ωB97X-D3(BJ) predicts that gaseous LaO (name: lanthanum monoxide) has a zero-point energy of 0.052 eV and a harmonic wavenumber of 837 cm-1. DFT-r2SCAN gives an O atom (bonded to 2 In and 2 Zn; 3.38 Å from the defect) at an O vacancy (charge +2; the missing O was bonded to 2 In and 1 Zn; nearest metals In at 2.1 Å, Zn at 2.2 Å, In at 2.3 Å, Zn at 2.9 Å and In at 2.9 Å) in indium zinc oxide (amorphous, 1 In per 1 Zn) (remark: such values missed their lab check; a learned potential made the glass; the sign means little, as η is near 1) a quadrupole coupling C_Q of ¹⁷O of 1.97 MHz and a field-gradient asymmetry η of 0.99. ωB97M-V//ωB97X-D3(BJ) predicts that gaseous Ru(NH2)2⁺ (cation of: diamidoruthenium) has a ground-state spin multiplicity of 2. B2GP-PLYP-D3(BJ)//ωB97X-D3(BJ) predicts that the gas-phase dissociative ionization e⁻ + disilazane → SiH3NHSiH2⁺ + H + 2 e⁻ (remark: not checked against measurements) has a thermochemical threshold energy at 0 K of 10.31 eV. PBEsol ΔSCF on r²SCAN+rVV10 geometries gives a surface Hf atom (bonded to 6 O, and to O of the adsorbate; 1.6 Å below the adsorbate-free surface's top heavy atom; one of 2 alike) beside the adsorbed product of the step O-Hf(OMe)3* + H2O → O-Hf(OH)(OMe)2* + MeOH (earlier: Hf(OMe)4 monomer binds at O-H and loses OMe as MeOH) on HfO<sub>2</sub>(-111) (monoclinic, hydroxylated, 2.3 terminal OH nm⁻² + 2.3 bridging OH nm⁻²) (θ = 0.76 nm⁻²) (remark: its lab check passed, but had no case like this; its calibration, in a metal, may not carry over; the product may have lower forms; less sure for a transition metal in a compound) a core-level Hf 4f7/2 binding energy (from the vacuum level of the adsorbate-free surface, calibrated to one measured line) of 21.13 eV. dielectric-dependent range-separated hybrid r²SCAN gives Re on the Mo sublattice in 2D Janus MoSSe (2H, free-standing monolayer) (remark: such values missed their lab check) a transition level above valence band (+1/0) of 1.68 eV, a transition level below conduction band (+1/0) of 0.91 eV, a transition level relative to the vacuum level (+1/0) of -4.65 eV, a transition level above valence band (0/-1) of 2.48 eV, a transition level below conduction band (0/-1) of 0.12 eV and a transition level relative to the vacuum level (0/-1) of -3.86 eV. r²SCAN-D4//ωB97X-D3(BJ) predicts that the entrance-channel complex of the gas-phase NbCl5 + H2O2 → Nb(OOH)Cl4 + HCl protolysis (singlet state) (remark: not checked against measurements) has an enthalpy at 298 K relative to the separated reactants of -62.8 kJ/mol. harmonic transition-state theory on optB88-vdW//rev-vdW-DF2 gives the reaction SiIOC(CH3)(CHC(CH3)(O))* → SiOC(CH3)(CHC(CH3)(O))* + I* on Si-terminated MnP-type RhSi(011) (axes b < a < c) (remark: the same calculation in rev-vdW-DF2 missed its lab check on barriers) a log10 of the forward rate constant in s⁻¹ (200 °C) of 4.4, a log10 of the forward rate constant in s⁻¹ (300 °C) of 5.8, a log10 of the forward rate constant in s⁻¹ (400 °C) of 6.9 and a log10 of the backward rate constant in s⁻¹ (300 °C, per site at unit coverages) of 9.7. HSE06 ΔSCF on r²SCAN geometries gives a Zn atom (with a share of the trapped electrons; neighbours O at 1.97, 1.97 and 2.07 Å; nearest metal Zn at 2.52 Å; 2.16 Å from the defect) at interstitial H (charge -1; as a hydroxyl; nearest metals Zn at 2.2 Å, Zn at 2.4 Å, Zn at 2.4 Å, Zn at 2.4 Å and Zn at 2.4 Å) in indium zinc oxide (amorphous, 1 In per 3 Zn) (remark: not checked against measurements; a learned potential made the glass; it may ionize in a larger cell; metals trap two of the electrons, and in HSE06 such forms are almost never as stable as charge +1; without the cell's charged background, about 0.2 eV higher per unit of positive charge) a core-level Zn 2p binding-energy shift (relative to its element's mean in the defect-free film) of -0.33 eV. DFT-r2SCAN predicts that the complex formed by a Sn atom occupying a Ga lattice site and a Ga vacancy in wurtzite gallium(III) nitride (net charge -2 e) has a Bader charge of N (one atom 1.3 Å from the defect's centre) of -1.54 e, a Bader charge of N (one atom 2.2 Å from the defect's centre) of -1.59 e, a Bader charge of N (mean over 2 atoms 2.6 Å from the defect's centre) of -1.61 e, a Bader charge of Ga (one atom 2.8 Å from the defect's centre) of 1.61 e, a Bader charge of N (mean over 2 atoms 3.2 Å from the defect's centre) of -1.58 e and a Bader charge of N (one atom 3.5 Å from the defect's centre) of -1.62 e. r²SCAN+rVV10 predicts that the reaction Cl* + SiMe3* → SiMe3Cl (ligand's removal by a reducing agent's fragment; following SiMe3Cl → SiMe3* + Cl*; the grafted Si is bonded to three Ru of the surface) on adsorbate-free Ru(0001) (1.01 nm² surface cell) has a zero-point correction to the activation barrier of 0.01 eV and a zero-point correction to the reaction energy (to the separated products) of 0.03 eV. HSE06 on r²SCAN+rVV10 geometries gives an isolated slab with 6 metal-atom layers built from bulk antipolar Pbca Hf<sub>0.5</sub>Zr<sub>0.5</sub>O<sub>2</sub> in the (100) orientation (indexed on a 10.0 × 5.2 × 5.1 Å cell, Hf and Zr in alternate planes, in-plane lattice relaxed, with areas as cut, bare) (remark: not checked against measurements; the k-mesh can miss a band edge) an ionisation energy (mean of both faces) of 8.18 eV, an electron affinity (mean of both faces) of 2.97 eV and a calculated band gap (counting any surface states) of 5.2 eV. DFT (LDA) predicts that rutile-type TiO<sub>2</sub> with 1 substitutional Sc on the Ti sublattice and 1 interstitial H per 16-formula-unit cell (lowest-energy configuration in the search, zero-stress geometry, symmetry P1, a ≤ b along the parent rutile axes) (remark: the same calculation in r2SCAN+rVV10 missed its lab check; the rutile cell can't hold a distortion that may lower it; functionals disagree on how polar it is; the cell is polar, so this may be a frozen ferroelectric's response; undoped rutile TiO2 comes out much too soft) has a soft-mode frequency along a of 127 cm-1, a soft-mode frequency along b of 127 cm-1, a soft-mode frequency along c of 69 cm-1, a soft-mode share of the ionic permittivity along a of 0.11, a soft-mode share of the ionic permittivity along b of 0.30 and a soft-mode share of the ionic permittivity along c of 0.21. B2GP-PLYP-D3(BJ)//ωB97X-D3(BJ) predicts that the electron-induced heterolysis NbO(NH<sub>2</sub>)<sub>3</sub> → NbO(NH<sub>2</sub>)<sub>2</sub>⁺ + NH<sub>2</sub>⁻ in the gas phase (remark: not checked against measurements; a structure keeps a stray imaginary mode) has a thermochemical threshold energy at 0 K of 10.30 eV. ωB97M-V//ωB97X-D3(BJ) predicts that the gas-phase dissociative ionization e⁻ + SnCl2Br → SnCl2 + Br⁺ + 2 e⁻ (remark: not checked against measurements) has a thermochemical threshold energy at 0 K of 12.98 eV. r²SCAN with semicore states predicts that an O atom (bonded to 1 In, 1 Ga and 2 Zn at 1.91 to 2.16 Å) in amorphous indium gallium zinc oxide with an atomic ratio of In:Ga:Zn = 2:1:1 (no defects, quench #3) (remark: such values missed their lab check; a learned potential made the glass) has a quadrupole coupling C_Q of ¹⁷O of -3.04 MHz.